{"compound": "C22H16Ag4N14O12", "space_group": "P-1", "method": "r²SCAN+rVV10", "volume [Å^3/atom]": 10}